Calculated properties

InScN2 in P3m1, under -1% of biaxial strain in the (0001) plane / LDA / calculated width of the largest electronic gap close to E_F 1.483 eV / calculated electronic gap between occupied and empty levels 1.483 eV
HfGeZrTiO₈ in Pm / r²SCAN (remark: doubtful: it includes the strain energy of another functional's geometry) / Hf₂ZrTiO₈–Ge₂ZrTiO₈ mixing energy (P2/m endmembers as reference) 11.07 meV atom⁻¹
TiRuO₄ in Cmmm, (100) face, 6.5 Å slab / HSE / total magnetic moment per atom 0.3 μB per atom
Zr₂SnPtS₈ in C2/m / r2SCAN+D3(BJ) / cell parameter a 11.63 Å / b-axis length 7.248 Å / c-axis lattice parameter 8.392 Å / crystal density 4.762 g cm⁻³ / nearest-neighbor distance averaged over all atoms 2.469 Å / ∠(a, c) of the conventional cell 132.1 deg
WMoO₆ in P4mm, Nb substitutional on Mo, 1 of 4 replaced / WC / substitution energy -0.9 eV
Y₂ScInN₄ in I-4m2 / LDA (remark: doubtful: it includes the strain energy of another functional's geometry) / formation energy per atom -1.6 eV per atom
Ti₃Co₄Al₅ in Pm / SevenNet-0 (machine-learned potential) / formation energy per atom -0.5 eV per atom
Bi₄PO₄Cl in C2/m, (010) face, 3.9 Å slab / GGA-PBE / γ_surf 0.4 J m-2
PtAgCu₂ in Pmm2, (110) face, 4.4 Å slab / r²SCAN / E_vac − E_F 5.0 eV
germanium triphosphide (GeP₃) in R-3m, neutral Ge antisite on the P site, 32-atom cell, Ge-rich growth conditions / GGA-PBE (remark: doubtful: it includes the strain energy of another functional's geometry) / defect formation enthalpy ΔH_f 0.5 eV
yttrium monochloride (YCl), S substitutional on Cl in a sheet, 25% S doping / r²SCAN (remark: doubtful) / E_vac − E_F 3.8 eV
Li₂Si in R-3m, (11-20) face, 8.6 Å slab / GGA-PBEsol / nearest-neighbor distance averaged over all atoms 2.469 Å / vertical distance between the film's topmost and bottommost nuclei 6.393 Å / minimum nearest-neighbour distance 2.234 Å
molybdenum monophosphide (MoP) in P6₃/mmc, (11-20) face, 8.0 Å slab / r²SCAN / density of states within about 0.2 eV of the Fermi energy 0.729 states/eV per atom
WMoS4 in Pm / PBE+D3(BJ) / mean atomic volume 17 Å³/atom
TlTiAsSe₅ in P-1 / GGA-PBE (remark: doubtful) / hole effective mass m_h* harmonically averaged over directions 1.145 mₑ
Si₅Ge₃ in P-43m / B3LYP / calculated E_g 1.7 eV
Ga₂AlAsSb₂ in P3m1, neutral Sb vacancy (next to 3 Al and 1 Ga), 24-atom cell, μ_i = μ_i(pure element) / r²SCAN / defect formation enthalpy ΔH_f 3.5 eV
cubic perovskite caesium calcium chloride in Pm-3m, Cd substitutional on Ca, 1 of 7 replaced / HSE06@PBE / calculated width of the largest electronic gap close to E_F 6.537 eV / calculated electronic gap between occupied and empty levels 6.537 eV
Al in Fm-3m, (111) surface, 11.7 Å film / WC / E_vac − E_F 4.1 eV; vs observed: work function = 4.3 eV (single crystal, (111) face)
BiSbTe₃ in C2/m, freestanding sheet, 2 ML / PBE+D3 / hole effective mass m_h* harmonically averaged over directions 0.262 mₑ
InLiO in P4/mmm, (110) face, 6.2 Å slab / GGA-PBE / E_vac − E_F 3.8 eV
InAlGa₂P₄ in Cm, (010) face, 5.9 Å slab / GGA-PBE / ionization potential (IP) 5.6 eV
HfTiSi₄ in Amm2, neutral Si vacancy (site 3 of 4), supercell of 30 atoms / revPBE / density of states within about 0.4 eV of the Fermi energy 0.299 states/eV per atom
TaNb₆P₇ in P-6m2, neutral Nb vacancy (site 2 of 3), 42-atom cell, μ_i = μ_i(pure element) / SevenNet-0 (machine-learned potential) / defect formation enthalpy ΔH_f 2.3 eV